First-principles data

Crystal	Symmetry	Theory	ΔH_mix relative to MnFe₂Si (Fm-3m) and MnFe₂Ge (Fm-3m) [meV atom⁻¹]	Poisson's ratio (Voigt–Reuss–Hill average)	Longitudinal acoustic velocity (polycrystalline average) [km s⁻¹]	v_t (polycrystal) [km s⁻¹]	Debye temperature Θ_D from the average sound velocity [K]
Mn₃Fe₆Si₂Ge	Immm	PBEsol	0.407	0.365	6.645	3.065	466.6